Calculated properties

1. AgClH2O (Pmma), under biaxial strain of -2% in the (001) plane: HSE06 strong-absorption onset (α = 10 μm⁻¹) 5.236 eV, R(589 nm) 8.083 %, index of refraction at 589 nm 1.794, extinction coefficient k at 589 nm 0.000, index of refraction at 193 nm 1.949, extinction coefficient k at 193 nm 0.476
2. orthorhombic perovskite bismuth indate (Pna21), under biaxial strain of +1.5% in the (100) plane: HSE06 strong-absorption onset (α = 10 μm⁻¹) 4.330 eV, R(589 nm) 15.65 %, index of refraction at 589 nm 2.309, extinction coefficient k at 589 nm 0.000, index of refraction at 193 nm 2.199, extinction coefficient k at 193 nm 1.395
3. Ga2S2SeTeZn (P1): r2SCAN strong-absorption onset (α = 10 μm⁻¹) 2.801 eV, R(589 nm) 25.16 %, index of refraction at 589 nm 3.013, extinction coefficient k at 589 nm 0.035, index of refraction at 193 nm 2.197, extinction coefficient k at 193 nm 2.160
4. Ba2O6TiZr (P4/mmm): mBJ strong-absorption onset (α = 10 μm⁻¹) 3.725 eV, R(589 nm) 15.29 %, index of refraction at 589 nm 2.284, extinction coefficient k at 589 nm 0.000, index of refraction at 193 nm 2.364, extinction coefficient k at 193 nm 1.127
5. CIn2S (I-42d), +4.5% axial strain along [110] at fixed cross-section: PBEsol strong-absorption onset (α = 10 μm⁻¹) 2.080 eV, R(589 nm) 30.80 %, index of refraction at 589 nm 3.420, extinction coefficient k at 589 nm 0.484, index of refraction at 193 nm 1.666, extinction coefficient k at 193 nm 1.867
6. CdHgTiSe4 (I-4): PBEsol strong-absorption onset (α = 10 μm⁻¹) 1.608 eV, R(589 nm) 41.59 %, index of refraction at 589 nm 4.114, extinction coefficient k at 589 nm 1.420, index of refraction at 193 nm 1.746, extinction coefficient k at 193 nm 1.560
7. HfGeO4 (Cmmm), -2.4% biaxial strain in the (100) plane: PBEsol strong-absorption onset (α = 10 μm⁻¹) 4.962 eV, R(589 nm) 14.30 %, index of refraction at 589 nm 2.216, extinction coefficient k at 589 nm 0.005, index of refraction at 193 nm 2.720, extinction coefficient k at 193 nm 1.100
8. I2La2Pb (R-3m), (001) biaxial strain, ε∥ = +1%, ε⊥ = 0: r²SCAN+D3(BJ) strong-absorption onset (α = 10 μm⁻¹) 0.826 eV, R(589 nm) 24.63 %, index of refraction at 589 nm 2.591, extinction coefficient k at 589 nm 0.925, index of refraction at 193 nm 1.558, extinction coefficient k at 193 nm 1.748